RhLaPF [P4/nmm], (101) surface plane, 10.7 Å thick film
functional: SG4
remark: doubtful: it includes the strain energy of another functional's geometry
surface energy: 1.14 J/m^2